ordered Zr0.5Ti0.5S1.5Se0.5 (P3m1), applied [1-100]–[0001] shear of +5.4% by hybrid DFT (HSE06) => computed band gap 0.7 eV